Task: estimate the HSE06 result for NiZnCl₆ (No. 148).
Answer: calculated band gap 1.27 eV

Q: What does r²SCAN give for Mo₈Ir (No. 139)?
A: The calculated band gap is 0.00 eV.

Experiment gives NbIr (phase not stated) a band gap of 0 eV (a metal, no gap).
Task: estimate the LDA result for NbIr (No. 10).
Answer: calculated band gap 0.00 eV

Task: estimate the PBE0 result for La₃In₃Se₂S₄ (No. 1).
Answer: calculated band gap 2.23 eV